{"formula": "Ni2Ir", "sg": "Cmcm, No. 63", "xc": "r²SCAN", "magnitude of the Ir spin magnetic moment with spin-orbit coupling [Bohr magnetons]": 0.42, "net spin moment μS from a spin-orbit calculation [μB per formula unit]": 1.55}
{"formula": "SrGdAgTe2Se", "sg": "Cmcm, No. 63", "xc": "r2SCAN+rVV10", "magnitude of the Gd spin magnetic moment with spin-orbit coupling [Bohr magnetons]": 6.98}
{"formula": "KTl2Cu2F7", "sg": "I4/mmm, No. 139", "xc": "r²SCAN", "magnitude of the Cu spin magnetic moment with spin-orbit coupling [Bohr magnetons]": 0.74}
{"formula": "NpCl3", "sg": "Cmcm", "xc": "r2SCAN+rVV10", "magnitude of the Np spin magnetic moment with spin-orbit coupling [Bohr magnetons]": 3.57}
{"formula": "Gd2Re2Si2B", "sg": "C2/m", "xc": "r²SCAN", "magnitude of the Gd spin magnetic moment with spin-orbit coupling [Bohr magnetons]": 7.00, "net spin moment μS from a spin-orbit calculation [μB per formula unit]": 14.23}
{"formula": "Cs2RbUBr8", "sg": "P2/m, No. 10", "xc": "r2SCAN+rVV10", "magnitude of the U spin magnetic moment with spin-orbit coupling [Bohr magnetons]": 1.12, "net spin moment μS from a spin-orbit calculation [μB per formula unit]": 0.94}
{"formula": "CaBiRh2O6", "sg": "R3, No. 146", "xc": "r²SCAN", "magnitude of the Rh spin magnetic moment with spin-orbit coupling [Bohr magnetons]": 0.11, "net spin moment μS from a spin-orbit calculation [μB per formula unit]": 0.50}
{"formula": "Hf2CoSi2", "sg": "P4/mbm", "xc": "r²SCAN", "magnitude of the Co spin magnetic moment with spin-orbit coupling [Bohr magnetons]": 0.76}